Simulation summary

Crystal; Symmetry; System; Method; Remark; Result
amorphous multicomponent oxide with In, Ga and Zn cations in a mole ratio of 10:1:1; -; "In atom (bonded to 5 O; 3.64 Å from the defect) at an O vacancy (charge +2; the missing O was bonded to 2 In and 1 Zn; nearest metals Zn at 1.9 Å, In at 2.2 Å, In at 2.3 Å, In at 3.2 Å and In at 3.5 Å)"; HSE06 on r2SCAN geometries; "such values missed their lab check, which had only other elements; a learned potential made the glass"; ¹¹⁵In nuclear quadrupole coupling constant (C_Q) -162 MHz
aqueous cleavage of the Ga-N bond of [Ga(OH)3-NH2]⁻ (a cluster model of GaN in an alkali) by F⁻; -; plus 3 explicit H2O, etchant conc. 1 M, route beginning with attachment of the incoming group to the metal; ωB97M-V/SMD//B3LYP-D4; "this method missed its lab check; continuum solvation is poor at so high a charge; includes the metal's uptake of water; the metal may hold too few waters"; ΔE_elec of TS1 (Ga-F formation) vs. separated reactants -45.1 kJ/mol
BP (F-43m) at 6.25% C occupancy of the B site (2.7×10²¹ C atoms per cm³); -; neutral dopants arranged periodically, fixed undoped r2SCAN cell, without spin-orbit interaction; TASK on r2SCAN geometries; the same calculation in HSE06 missed its lab check; "optical effective mass m*_opt from rigidly filling the undoped host's conduction band with as many electrons 0.418 m0; unscreened ħω_p (undoped host, rigid bands, same electron concentration) 2.97 eV"
the aqueous cleavage of the Ge-Ge bond of Ge(OH)3-GeH3 (a cluster model of germanium) by HF with H3O⁺; -; 3 further explicit waters, etchant at 1 mol/L, its parts already together, associative path; PBE0-D3(BJ)/SMD//B3LYP-D4; this method missed its lab check; "Gibbs energy change ΔG for forming the prereaction complex from the separated reactants at 25 °C 10.1 kJ/mol; first transition-state Gibbs energy referenced to infinitely separated reactants (germanium–fluorine bond formation and 2 hydrogen transfers, 25 °C) 43.6 kJ/mol; Gibbs free energy at 25 °C of adduct intermediate Int1 referenced to the infinitely separated reactants 19.1 kJ/mol; Gibbs energy at 25 °C of the second activated complex (Ge–Ge bond scission and 2 hydrogen transfers) taking the separated reactants as zero 174.2 kJ/mol; Gibbs free energy change at 25 °C from the separated reactants to the second intermediate, with the bond broken and a new group bonded to the central atom 172.6 kJ/mol; ΔG of the product complex vs. separated reactants (25 °C) 24.6 kJ/mol"
hydroxylated monoclinic HfO2(-111), with 2.3 terminal OH and 2.3 bridging OH per nm²; -; "reaction O-H* + O-SiH2(NEt2)* → (O)2SiH2* + HNEt2 (later ligand exchange; following O-H* + SiH2(NEt2)2 → O-SiH2(NEt2)* + HNEt2; the grafted Si is bonded to one O of the surface), 1.31 nm² cell"; RPBE//r2SCAN+rVV10; "r2SCAN+rVV10 missed its lab check on barriers; other bonds change too"; "barrier height ΔE‡ 0.61 eV; backward activation energy from the adsorbed product complex 0.35 eV"
a-Ga-Zn-O (cation ratio Ga:Zn = 1:2); -; "O atom (bonded to 4 Zn; 3.65 Å from the defect) at an O vacancy (charge +2; the missing O was bonded to 4 Zn; nearest metals Zn at 1.9 Å, Zn at 2.1 Å, Zn at 2.4 Å, Zn at 3.0 Å and Zn at 3.3 Å)"; r2SCAN meta-GGA; "such values missed their lab check; a learned potential made the glass"; "oxygen-17 quadrupolar coupling C_Q 1.87 MHz; EFG tensor asymmetry 0.34"
ZnTe; -; arsenic incorporated on the tellurium sublattice (AsTe), q = -1, defect density 1×10²⁰ cm⁻³, without phonon-carrier scattering; r2SCAN + T-matrix and Boltzmann transport; "this method missed its lab check on dopants that give free carriers; the defect's scattering is probably a little low"; "κ_lat(200 K) 25.0 W/mK; κ_lat(400 K) 11.8 W/mK; κ_lat(600 K) 7.26 W/mK"
bixbyite In2O3; Ia-3; Os on In's site, on the In site with 6 O neighbours at a mean 2.19 Å, net spin 2 μB at charge +3 and 3 μB at charge +2, in a metastable form at charge +2; DD-r2SCAN; "the host also self-traps holes; such values missed their lab check"; "vertical emission energy for radiative capture of a hole by the defect in charge state +2 0.25 eV; vertical photoionization energy for hole emission from charge state +3 2.46 eV"
gas-phase dissociative ionization e⁻ + HiPr-fmd → CH3CHNCHNHCH(CH3)2 + CH3⁺ + 2 e⁻; -; parent molecule: N,N'-diisopropylformamidine; CCSD(T)//ωB97X-D3(BJ); -; thermochemical onset at 0 K 13.14 eV
P diffusion into the stepped Ru(10-15) surface; -; 1.0 P·nm⁻², most stable surface site → most stable 2.15–4.3 Å subsurface site; BEEF-vdW on rescaled rev-vdW-DF2 geometries; "not checked against measurements; a lower route may have been missed"; effective barrier for the overall process, ZPE not included 5.80 eV
an antiparallel bilayer of H-WTe2 on SnS2 in AbC BaB stacking; -; sites lettered from the bottom, anions in capitals, strained to a common lattice; HSE06-D3(BJ) on r2SCAN+rVV10 geometries; "not checked against measurements; rough, as the gap is nearly or fully closed"; potential step (top vacuum minus bottom vacuum) -30.1 mV
amorphous In-Zn oxide (In:Zn = 1:2); -; O atom (neighbours Zn at 1.95 Å (which has 4 O), In at 2.09 Å (6 O), Zn at 2.18 Å (5 O), In at 2.19 Å (5 O)), defect-free, quenched sample 4, 1 eV broadening, energy scale calibrated to ZnO's measured peak; LAK with a full core hole on r2SCAN geometries; "such values missed their lab check; a learned potential made the glass"; "X-ray absorption onset E_onset at the O K edge (0.25 Mb criterion) 531.47 eV; spectral centroid E_c of the oxygen K-edge absorption in the range 528 to 548 eV 538.50 eV; X-ray absorption peak energy E_p (O K edge, 1st of 2 peaks) 533.4 eV; energy position of oxygen K-edge XANES peak 2 of 2 536.2 eV"